formula  symmetry  system  functional  result
Sr2ZrTiN4  P4mm  -  r²SCAN+SOC  energy of formation -1.58 eV per atom
AuKS2  Pmmm  -  PET-OMat-S (machine-learned potential)  volume 27.4 Å³ per atom
BaPbSn2F8  Imm2  -  DFT (LDA)  calculated band gap 3.38 eV
LiNOTi  P-6m2  -  MACE-MPA-0 (machine-learned potential)  shear modulus (Hill average) 49.30 GPa; Young's modulus (Hill average) 134.1 GPa; elastic constant C11 209.2 GPa; elastic constant C12 188.9 GPa; elastic constant C13 71.00 GPa; elastic constant C33 353.4 GPa
AlInSe3  R3c  -  hybrid DFT (HSE06)  calculated band gap 0.98 eV
Cd4Se5TeZn2  P3m1  pressure: 0.5 GPa  evGW0@r²SCAN  calculated band gap 0.98 eV
Cl6CsSrTl  P312  -  PBEsol+D3(BJ)  mean electron mass 1.16 electron masses
ordered In0.6Al0.4P0.4Sb0.6  R3m  -  DFT (LDA)  bulk modulus 57 GPa
Al2InP2Sb  Imm2  -  DFT (PBEsol)  calculated band gap 0.25 eV
AgSe2Y  P3m1  lattice fixed to that of YAgS2  CAM-B3LYP  calculated smallest direct gap 5.627 eV
Br3I2InTl4  C2/m  -  DFT (r2SCAN)  mean electron mass 0.30 electron masses
CdF6Ir  R-3  -  HISS  lowest optical phonon at the zone centre (negative if imaginary) -113.8 cm⁻¹